LiAlB2O5 in C2/c by r2SCAN → highest polar longitudinal optical phonon frequency 1563 cm⁻¹
aluminum tin telluride (Al2SnTe) in I-42d by r²SCAN and r²SCAN+rVV10 → highest polar longitudinal optical phonon frequency 351 cm⁻¹
MgCoGe2O6 in P-1 by r²SCAN+U and HSE06 → highest polar longitudinal optical phonon frequency 890 cm⁻¹
barium bismuth ruthenium oxide (BaBiRuO6) in P312 by r²SCAN and HSE06 → highest polar longitudinal optical phonon frequency 648 cm⁻¹
MgGeSe3 in P21/m by r²SCAN and r²SCAN+rVV10 (remark: has imaginary modes) → highest polar longitudinal optical phonon frequency 343 cm⁻¹
BaSiO3 in C2/c by r2SCAN → highest polar longitudinal optical phonon frequency 1118 cm⁻¹
ordered Ba0.8Sr0.2F2 in I4/m by r2SCAN → highest polar longitudinal optical phonon frequency 349 cm⁻¹
TeOF2 in P2_1 by r2SCAN → highest polar longitudinal optical phonon frequency 819 cm⁻¹
cuspidine-type La4Ga2O9 by r2SCAN → highest polar longitudinal optical phonon frequency 772 cm⁻¹
K2B2S7 in C2/c by r2SCAN → highest polar longitudinal optical phonon frequency 749 cm⁻¹
tin oxide (Sn3O4) in P4_2/mbc by r2SCAN → highest polar longitudinal optical phonon frequency 603 cm⁻¹
epsilon-In2S3 by r2SCAN → highest polar longitudinal optical phonon frequency 321 cm⁻¹
lanthanum gallium oxide (LaGaO3) in Pm-3m by r2SCAN → highest polar longitudinal optical phonon frequency 716 cm⁻¹
Ba(BF4)2 in R-3m by r2SCAN → highest polar longitudinal optical phonon frequency 1233 cm⁻¹
NaLa2(CO3)3F in P-6m2 by r2SCAN → highest polar longitudinal optical phonon frequency 1568 cm⁻¹
Mg2FeTeO6 in P1 by r²SCAN+U and HSE06 → highest polar longitudinal optical phonon frequency 752 cm⁻¹